Computed values

Q: What does r²SCAN+D3(BJ) give for C₂GeNb₄Si (11-20) (space group P-6m2) (8.0 Å film)?
A: The calculated band gap is 0.00 eV.

Q: What does DFT (LDA) give for the (10-10) surface of MgHf2Ni4Al (space group P-3m1) (10.7 Å film)?
A: The calculated band gap is 0.00 eV.

Task: estimate the DFT (PBEsol) result for In₂LaPd₈ (010) (space group P-1) (6.2 Å film).
Answer: calculated band gap 0.00 eV

Task: estimate the hybrid DFT (HSE06) result for ScInO3 (space group R-3).
Answer: calculated band gap 4.55 eV

In experiments on bulk Y2S3 (monoclinic, P21/m), the band gap is 2.58 eV.
Task: estimate the r²SCAN+D3(BJ) result for the (010) surface of Y2S3 (space group Pnma) (7.7 Å film).
Answer: calculated band gap 2.35 eV

Q: What does DFT (r2SCAN) give for a (11-20) surface slab of CrFrSe₂ (about 8 Å thick (on the ordered crystal's own axes), with Cs for the outermost Fr)?
A: The calculated band gap is 0.43 eV.

Q: What does EV93 give for Ge₄Hf₂Ti₃ (010) (space group P2₁/c) (10.3 Å film)?
A: The calculated band gap is 0.00 eV.

Q: What does hybrid DFT (HSE06) give for a (100) surface slab of Mo₄Zr (about 7 Å thick ({210} on the underlying cubic axes), with Nb for the outermost Mo)?
A: The calculated band gap is 0.00 eV.

Q: What does hybrid DFT (HSE06) give for the (10-10) surface of MoNiAs (space group P-62m) (20.6 Å film)?
A: The calculated band gap is 0.00 eV.

Q: What does B3PW91 give for AsIn₆NP₄ (space group R3)?
A: The calculated band gap is 0.83 eV.

Task: estimate the DFT (PBEsol) result for CoIrO₈Sb₂ (space group P-1).
Answer: calculated band gap 0.00 eV

In the lab, CoPS (pyrite-type derivative, tetragonal) shows a band gap of 0.4 eV (298 K).
Task: estimate the DFT (r2SCAN) result for cobalt phosphosulfide (CoPS) (space group Pca2₁).
Answer: calculated band gap 1.41 eV